First-principles data

At the PBEsol on HSE06 geometries level, the F$_\text{O}$–F$_\text{O}$ pair in HfO$_{2}$ in Pca2$_{1}$ (charge -1, spin 1/2, on the O site with 3 Hf at a mean 2.10 Å and the O site with 4 Hf at a mean 2.18 Å, about C1 symmetry, nucleus: Hf with 6 O at 2.13 to 2.23 Å and 1 F at 2.30 Å, 3.31 Å from the atom with the most spin) (remark: hardly checked against measurements for such a metal; this charge is never the stable one; the electron may be partly the host's own; the orbital term is left out, and may be large; the isotropic part lacks core polarization) shows an isotropic ¹⁷⁷Hf hyperfine coupling a of -13.9 MHz and an axial ¹⁷⁷Hf hyperfine coupling b (A∥ = a + 2b) of 2.75 MHz.

At the DD-PBE0 on HSE06 geometries level, Ti$_\text{Hf}$ in hafnon (HfSiO$_{4}$) (charge +1, spin 1/2, about C1 symmetry, nucleus: Hf with 8 O at 2.06 to 2.32 Å, 2.13 Å from the atom with the most spin) (remark: the isotropic part lacks core polarization) shows an isotropic ¹⁷⁷Hf hyperfine coupling a of -18.5 MHz and an axial ¹⁷⁷Hf hyperfine coupling b (A∥ = a + 2b) of -0.65 MHz.

According to PBEsol on HSE06 geometries, Mg on Hf's site next to Si on Hf's site in HfZrO4 in Pc (polar orthorhombic phase, Hf and Zr in alternate (001) planes, charge -1, spin 1/2, about C1 symmetry, nucleus: Hf with 7 O at 2.04 to 2.20 Å, 2.04 Å from the atom with the most spin) (remark: this charge is never the stable one; the isotropic part lacks core polarization) has an isotropic ¹⁷⁷Hf hyperfine coupling a of -21.2 MHz and an axial ¹⁷⁷Hf hyperfine coupling b (A∥ = a + 2b) of 0.32 MHz.